compound & functional & remark & segregation energy referenced to the identical defect in bulk TaN (negative values favor segregation) [eV] \\
\hline
migration of Ta vacancies along the (11-21) twin boundary in TaN with the WC structure & RPBE & not checked against measurements & -0.94 \\